DFT results

At the r²SCAN level, GaSb (#216) (pulled along [111] under a steady isostatic pressure of 8 GPa, otherwise free to deform, stress and strain zeroed after pressurization) shows a H(ε = 15%) − H(ε = 0) in tension of 201.5 meV per atom, a H(ε = 17.5%) − H(ε = 0) in tension of 262.9 meV per atom, a H(ε = 20%) − H(ε = 0) in tension of 326.3 meV per atom, a H(ε = 22.5%) − H(ε = 0) in tension of 389.7 meV per atom and a H(ε = 25%) − H(ε = 0) in tension of 450.3 meV per atom.